Computed values

formula & symmetry & case & method & remark & result \\
\hline
α-beryllium monoxide & - & Nb_Be center & DD-RSH-CAM & - & nearest-neighbour Nb–O distance, charge state -3 2.03 Å; off-centre displacement of the Nb atom at charge -3 0.62 Å; nearest-neighbour Nb–O distance, charge state -4 2.08 Å; off-centre displacement of the Nb atom at charge -4 0.63 Å; nearest-neighbour Nb–O distance, charge state -5 2.11 Å; off-centre displacement of the Nb atom at charge -5 0.62 Å \\
tetragonal barium metatitanate & P4mm & Nb_Ba center & HSE06 hybrid DFT & the perfect host is probably unstable at 0 K & nearest-neighbour Nb–O distance, charge state +3 1.91 Å; off-centre displacement of the Nb atom at charge +3 1.01 Å; nearest-neighbour Nb–O distance, charge state +2 1.96 Å; off-centre displacement of the Nb atom at charge +2 0.99 Å; nearest-neighbour Nb–O distance, charge state +1 2.06 Å; off-centre displacement of the Nb atom at charge +1 0.93 Å \\